Calculated properties

DFT (r2SCAN) predicts that a dilute Si solute in Ti4Ni2O (Fd-3m) (remark: it replaces Ni; with a chemical potential of -0.94 eV for the replaced atom) has a solution enthalpy referenced to the pure solute element of -1.71 eV. DFT (r2SCAN) gives the (1 1 0) face of ZrNi4In (No. 216) (a half layer of Ni termination above ZrNi2In) a direction-averaged surface stress (tensile positive) of 2.2 N/m. r2SCAN with HSE06 band edges gives silicon replacing nitrogen in Hf2ON2 (No. 1) (on the 1a site, fractional coordinates 0.98, 0.2, 0.92) (remark: further charges may be stable) a zero-phonon line for hole capture in charge state -1 of 2.17 eV, an E_rel (h⁺ capture at q = -1) of 0.74 eV, an average phonon energy for hole capture in charge state -1 of 54 meV, a S (Huang–Rhys, lower bound) for h⁺ capture at q = -1 of 13.7, a classical NMP hole-capture barrier (initial charge state -1) of 0.69 eV and a luminescence band maximum for radiative capture of a hole by the defect with charge -1 of 1.43 eV. r2SCAN+rVV10 with HSE06 band edges predicts that nickel replacing hafnium in KAgHfTe2Se (No. 11) (in the growth regime where the defect forms most readily) (remark: further charges may be stable) has a ΔE_f(q = -1) with the Fermi energy at the VBM of 1.51 eV, a ΔE_f(q = -2) with the Fermi energy at the VBM of 1.79 eV, a ΔE_f(q = -3) with the Fermi energy at the VBM of 2.91 eV and a ΔE_f(q = -4) with the Fermi energy at the VBM of 3.97 eV. hybrid DFT (HSE06) gives Be vacancy in CdBeS2 (Pna21) (remark: further charges may be stable) a transition level (2+/0) above E_v of 0.79 eV, a transition level (2+/0) below E_c of 2.80 eV, a transition level (0/2−) above E_v of 1.44 eV and a transition level (0/2−) below E_c of 2.16 eV. hybrid DFT (HSE06) predicts that the hydrogen-barium pair (H_i–Ba_Hf) in m-hafnium(IV) oxide has a pairing energy (Ba_Hf^2- + H_i^1+ -> (Ba_Hf–H_i)^1-, isolated defects minus complex) of 0.82 eV and a pairing energy (Ba_Hf^2- + H_i^1- -> (Ba_Hf–H_i)^3-, isolated defects minus complex) of 0.23 eV. DFT (r2SCAN) gives vacancy-mediated manganese diffusion on the tantalum sublattice in bcc elemental tantalum (No. 229) a 3D migration energy barrier E_m of 1.09 eV, a maximum E_saddle among steps that move the dopant of 1.09 eV, an E_a for diffusion of 3.87 eV, a monovacancy formation energy of 3.05 eV and a solute-vacancy binding energy (positive = attractive) of 0.26 eV. hybrid DFT (HSE06) gives a random alloy of Ni0.5Fe0.5CO3 (R-3c) a calculated bandgap of 3.39 eV. DFT (r2SCAN) gives the (01-12) face of Ba4PtO6 (No. 167) (a half layer of Ba termination above O) (remark: The ionisation energy lies outside the usual range, so it may be wrong) a mean surface energy γ of 0.88 J m-2 and an average of the principal surface stresses (mean of both faces, tension positive) of 0.9 N/m. r2SCAN+rVV10 gives the (100) surface of MnSn4Te5 (I4) (ending in Te over Sn) a direction-averaged surface stress (tensile positive) of 0.1 N/m. RPA+ on r2SCAN's orbitals gives diffusion of interstitial aluminum in zinc-blende boron nitride (3+ charge state) (remark: this method missed its lab check) an energy barrier for migration in three dimensions of 2.67 eV. DFT (r2SCAN) gives the (1 1 0) face of Ca2ZrO4 (No. 55) (Ca termination above O, from the bulk band edges) an electron affinity of 0.14 eV. hybrid DFT (HSE06) gives lithium replacing mercury in HgCdTe2 (No. 31) an acceptor ionization energy (0/1−) of 0.04 eV and an acceptor level (0/1−) below E_c of 0.68 eV. DFT (r2SCAN) gives the (1 0 0) face of Mn3Co20B6 (No. 225) (B termination above 2 Mn) a workfunction of 4.12 eV. r2SCAN with HSE06 band edges predicts that F vacancy in Lu(SeO3)F (P21/m) (in the growth that favours it most) (remark: further charges may be stable) has a ΔE_f(q = +1) with the Fermi energy at the VBM of -0.30 eV and a ΔE_f(q = 0) with the Fermi energy at the VBM of 3.70 eV. DFT (r2SCAN) gives the (1 0 3) face of SrAu4Al8Si (No. 99) (a half layer of Al termination above Al, Al and Si and, on the other side, a half layer of Al termination above Al and Au) a mean surface energy γ of 1.14 J m-2 and an average of the principal surface stresses (mean of both faces, tension positive) of 0.1 N/m. DFT (r2SCAN) predicts that Pr2O2Se (praseodymium oxyselenide) (No. 164) has a Pr–O nearest-neighbor distance of 2.40 Å and a Pr–Se nearest-neighbor distance of 3.11 Å. hybrid DFT (HSE06) gives the (1 0 0) face of AgTi4(PO4)6 (No. 2) (O (out of AgO2) termination above O, from the bulk band edges) an electron affinity of 8.12 eV. DFT (r2SCAN) predicts that the (2 0 1) face of Cr3B2 (No. 127) (B termination above Cr) has a direction-averaged surface stress (tensile positive) of 0.7 N/m. r2SCAN with HSE06 band edges predicts that a native lithium interstitial in LiTaO3 (lithium metatantalate) (No. 62) (in the growth regime where the defect forms most readily) has a defect formation enthalpy with the Fermi energy at midgap of -0.54 eV. r2SCAN with HSE06 band edges predicts that F on O's site in BaMo3O10 (P21/c) (site 4e at 0.43 0.64 0.92, in the growth that favours it most) (remark: further charges may be stable) has a defect formation enthalpy with the Fermi energy at midgap of -0.65 eV. DFT (r2SCAN) gives the (0 0 1) face of Ca2Bi2O2S3 (No. 12) (a half layer of S termination above Bi) a specific surface energy of 0.41 J m-2. DFT (r2SCAN) predicts that the (1 0 1) face of Eu2In (No. 62) (Eu termination above In and 2 Eu) has a direction-averaged surface stress (tensile positive) of 0.2 N/m. hybrid DFT (HSE06) gives a molybdenum-site vacancy in LiInMo3O8 (No. 156) a double acceptor level (1−/2−) above E_v of 1.92 eV and a double acceptor level (1−/2−) below E_c of 0.76 eV. r2SCAN+rVV10 predicts that a random substitutional alloy of CdSnP0.2As1.8 (No. 122) has a volume per atom of 27.7 Å³ per atom. r2SCAN with HSE06 band edges predicts that chromium replacing titanium in β-dibarium titanate (remark: Its formation energy is below zero at every Fermi level, so either the crystal takes up this defect in bulk, or a competing phase that would limit it isn't listed) has a double acceptor level (1−/2−) above E_v of 5.11 eV, a double acceptor level (1−/2−) below E_c of 0.63 eV, a transition level (2−/4−) above E_v of 5.43 eV and a transition level (2−/4−) below E_c of 0.31 eV. r2SCAN+rVV10 with HSE06 band edges predicts that an antimony-site vacancy in Ga3AlSb4 (No. 215) (in the growth regime where the defect forms most readily) (remark: further charges may be stable) has a ΔE_f(q = -3) with the Fermi energy at the VBM of 4.60 eV. r2SCAN+U predicts that the (1 0 0) face of Cr2SnTeO8 (No. 65) (2 O termination above Cr2SnTeO4, from the bulk band edges) has an electron affinity of 4.83 eV. r2SCAN+rVV10 predicts that the (111) surface of Ba3SrS4 (P4/mmm) (ending in half a plane of BaS over BaS and SrS) has an outward relaxation of surface Ba atoms relative to the slab center of 0.01 Å and an outward relaxation of surface S atoms relative to the slab center of 0.00 Å. hybrid DFT (HSE06) gives the (11-20) face of SrCoRuO6 (No. 149) (a half layer of O termination above a half layer of O and O, from the bulk band edges) an ionization potential of 6.55 eV. DFT (r2SCAN) predicts that the (1 0 0) face of filled skutterudite NdOs4P12 (4 P termination above 4 Os and, on the other side, NdP4 termination above 4 P) has a mean surface energy γ of 1.43 J m-2 and an average of the principal surface stresses (mean of both faces, tension positive) of -0.3 N/m. r2SCAN with HSE06 band edges gives fluorine replacing selenium in ullmannite-type BiIrSe (in the growth regime where the defect forms most readily) (remark: further charges may be stable) a ΔE_f(q = +1) with the Fermi energy at the VBM of 1.67 eV and a ΔE_f(q = 0) with the Fermi energy at the VBM of 2.83 eV.